DFT results

4H-SiC [P63mc], Zn on Si's site, 4H polytype, charge -1, spin 1/2, on the hexagonal site of Si, about Cs symmetry, nucleus: C with 4 Si at 1.89 to 1.90 Å, 2.93 Å from the atom with the most spin, mean of 2 alike
functional: DD-PBE0 on HSE06 geometries
isotropic ¹³C hyperfine coupling constant: 9.80 MHz
dipolar ¹³C hyperfine coupling constant T (A∥ = a_iso + 2T): 6.09 MHz
N↑ − N↓ in the atom's Voronoi cell: 0.054 electrons